Calculated properties

| Crystal | Symmetry | System | Functional | Remark | Result | measured |
|---|---|---|---|---|---|---|
| face-centered cubic Ar | - | -0.8% biaxial strain parallel to (111) | HSE06+D3 | - | a 5.521 Å; mass density 1.577 g/cm³; mean NN distance 3.887 Å; minimum first-shell distance around Ar 3.887 Å; distance from Ar to its farthest first-shell neighbor 3.922 Å; out-of-plane strain ε⊥ for the (111) orientation 0.538 % | unstrained Ar (fcc, Fm-3m): a = 5.311 Å (low temperature); unstrained Ar (solid, Fm-3m): density 1.622 g/cm³ (solid at melting point) |
| BaCu2S2 | I4/mmm | +5.4% shear strain between [001] and [100] | GW (G₀W₀@PBE) | - | calculated band gap 0.82 eV | unstrained BaCu2S2 (phase not stated): band gap 2.3 eV |
| Fe₂Mn | P3̄m1 | - | r²SCAN | doubtful; without LO-TO splitting | ω_max(Γ) 235 1/cm | - |
| MnPt₄Li₃ | Pmmm | - | GGA-PBEsol | - | volume per atom 13.4 Å^3/atom | - |